Calculated properties

Calculations on Fe2 Ge1 Hf1 (space group No. 225) with r2SCAN yield a calculated direct band gap deformation potential ∂E_g,dir/∂ln V of 0.92 eV, a logarithmic volume derivative of the magnetic moment of 61.6 and a hydrostatic bulk modulus of 149 GPa.
With r2SCAN, we obtain for NbO(PO4) (space group P4/n) a calculated direct band gap deformation potential ∂E_g,dir/∂ln V of -0.80 eV and a hydrostatic bulk modulus of 57.1 GPa.